DFT results

Task: estimate the DFT-PBEsol result for Sn3TiO8 (space group Immm, no. 71).
Answer: mean atomic volume 11.8 Å^3/atom

Q: What does PET-MAD-S 1.6 (machine-learned potential) give for Bi3SbAsSe2 (space group P-1, no. 2)?
A: The mean atomic volume is 31.0 Å^3/atom.